{"compound": "HoAgS2 (holmium silver sulfide)", "space_group": "#141", "method": "DFT (r2SCAN)", "net moment [μB per atom]": 1.00}
{"compound": "FeNbTe2Se2", "space_group": "#187", "method": "DFT (PBEsol)", "net moment [μB per atom]": 0.30}
{"compound": "Rb3NaCo2F8 (rubidium sodium cobalt fluoride)", "space_group": "#164", "method": "DFT (r2SCAN)", "net moment [μB per atom]": 0.43}
{"compound": "FeNiCdZn", "space_group": "Pmm2", "system": "+2.4% biaxial strain in the (001) plane", "method": "revPBE", "net moment [μB per atom]": 0.80}
{"compound": "HfTa3Cr2C6 (hafnium tantalum chromium carbide)", "space_group": "#5", "system": "FM spin arrangement", "method": "DFT (PBE)", "net moment [μB per atom]": 0.34}
{"compound": "Na2VF6", "space_group": "P42/mnm", "method": "DFT (r2SCAN)", "net moment [μB per atom]": 0.11}
{"compound": "spinel CuCr2Se4", "method": "DFT (PBE)", "net moment [μB per atom]": 0.74, "measured": "saturation moment per atom 0.706 μB (spinel, 4 K)"}
{"compound": "EuY2ReC7 (europium yttrium rhenium carbide)", "space_group": "#63", "method": "PBE+U", "net moment [μB per atom]": 0.72}
{"compound": "Bi2CrO5 (bismuth chromium oxide)", "space_group": "#36", "method": "DFT (r2SCAN)", "net moment [μB per atom]": 0.25}
{"compound": "Cr3Ru3AsP2", "space_group": "Amm2", "method": "DFT (PBE)", "net moment [μB per atom]": 0.00}
{"compound": "Pb2ZnReO6 (lead zinc rhenium oxide)", "space_group": "#225", "method": "DFT (PBE)", "net moment [μB per atom]": 0.06}
{"compound": "CrTiPSb", "space_group": "#156", "system": "under 2 GPa pressure", "method": "rSCAN", "net moment [μB per atom]": 0.72}